Computed values

HSE gives ordered In0.25Ga0.75As0.25Sb0.75 (R3m) an elastic constant C33 of 112.1 GPa, an elastic constant C44 of 28.47 GPa, a Poisson's ratio (Hill average) of 0.256, a Vickers hardness (empirical estimate) of 4.649 GPa, a longitudinal speed of sound in a polycrystal of 4.138 km/s and a transverse speed of sound in a polycrystal of 2.370 km/s.
SG4 predicts that Zr2GaS4 (P2/m) has a volume of 22.5 Å³/atom.
PET-OMat-S (machine-learned potential) predicts that AgCd2GaTe4 (I-42m) has a lowest optical phonon at the zone centre (negative if imaginary) of 31.76 cm⁻¹, a mean lattice thermal conductivity at 300 K of 2.239 W/(m K), a lattice thermal conductivity across the c axis at 300 K of 2.239 W/(m K), a lattice thermal conductivity along the c axis at 300 K of 2.238 W/(m K) and a mean lattice thermal conductivity at 300 K with a single isotope of each element of 2.255 W/(m K).
GGA-PBEsol gives Br5Na2STa (I4mm) a volume of 30.0 Å³/atom.
SCAN predicts that Nb4GeSn3 (P-43m) (remark: doubtful: it includes the strain energy of another functional's geometry) has a formation energy of 1.21 eV/atom.
GGA-PBEsol gives BiTe (Fm-3m) (on the lattice of InTe) a density of states within about 0.2 eV of the Fermi level of 0.675 states/eV per atom and a mean Fermi velocity of 13.48 10⁵ m/s.
GGA-PBEsol predicts that LaRhGa3 (I4mm) has an elastic constant C33 of 145.3 GPa, an elastic constant C44 of 34.50 GPa, a Poisson's ratio (Hill average) of 0.349, a longitudinal speed of sound in a polycrystal of 4.210 km/s, a transverse speed of sound in a polycrystal of 2.026 km/s and an elastic Debye temperature of 252.8 K.
DFT-LDA predicts that Hf2SSe5Ti (P3m1) has a density of states within about 0.2 eV of the Fermi level of 0.146 states/eV per atom.
DFT-LDA gives YSi2 (P6/mmm) (-0.8% uniaxial strain along [0001]) (remark: without LO-TO splitting) a highest zone-center phonon of 422 cm-1.
r²SCAN predicts that Zr2N2O (C2/m) has a volume of 14.7 Å³/atom.
GGA-PBEsol predicts that rock-salt BaO (Fm-3m) (+2.4% biaxial strain in the (001) plane) has an energy relative to the unstrained cell of 9.926 meV/atom and a mean in-plane stress, positive in tension of 3.015 GPa.
GW (G0W0@r2SCAN) gives CoAsO4 (C2/m) (at 4 GPa) a theoretical band gap of 3.09 eV.
r2SCAN-L predicts that tricopper silicide (Cu3Si) (Pmmm) has a density of states within about 0.2 eV of the Fermi level of 0.314 states/eV per atom and a mean Fermi velocity of 8.259 10⁵ m/s.
HSE gives GdKTe2 (R-3m) (+1.6% uniaxial strain along [0001]) a magnetic moment of 1.75 μB/atom.
SevenNet-l3i5 (machine-learned potential) gives TaTi5 (P-1) (remark: without LO-TO splitting) a highest zone-center phonon of 138 cm-1.
r²SCAN predicts that CuF6Sn (P-1) (-1.5% uniaxial strain along [010]) has a largest spin moment on one atom of 0.818 μB, an energy relative to the unstrained cell of 0.267 meV/atom and a uniaxial stress, positive in tension of -0.455 GPa.
r²SCAN gives CaMg5P4 (P-3m1) a density of 2.314 g/cm³, a mean distance to the nearest neighbour of 2.618 Å, a lattice constant a of 4.187 Å, a lattice constant c of 13.49 Å and a mean distance from the Ca site to its 6 nearest neighbours of 2.999 Å.
r²SCAN predicts that CsGaGeSeS3 (P1) (remark: without LO-TO splitting) has a highest zone-center phonon of 382 cm-1.
rVV10 predicts that AgGaSSe (C2/m) has a density of states within about 0.2 eV of the Fermi level of 0.656 states/eV per atom, a shear modulus (Hill average) of 6.62 GPa, a Young's modulus (Hill average) of 18.31 GPa and a Poisson's ratio (Hill average) of 0.383.
GGA-PBEsol gives KCsMg2As2 (P4mm) a hole mass (harmonic mean over directions) of 0.585 m_e, a shear modulus (Hill average) of 14.98 GPa, a Young's modulus (Hill average) of 36.57 GPa, an elastic constant C11 of 62.66 GPa and an elastic constant C12 of 7.16 GPa.
In experiments on unstrained GaN (2H, P63mc), the band gap is 3.39 eV (direct). PBEsol+SOC predicts that rock-salt gallium(III) nitride (Fm-3m) (+2% uniaxial strain along [001]) has a theoretical band gap of 0.39 eV.
r²SCAN predicts that Ti3WPd2 (Cmmm) (at 3 GPa) has a lowest optical phonon at the zone centre (negative if imaginary) of 101.1 cm⁻¹.
r2SCAN+rVV10+SOC predicts that SnPtS2Te2 (P2/m) (-3.6% uniaxial strain along [100]) has a volume of 25.3 Å³/atom.
HSE predicts that ordered Zr0.25Ti0.75Ag (P4mm) (remark: doubtful: it includes the strain energy of another functional's geometry) has a formation energy of -0.02 eV/atom.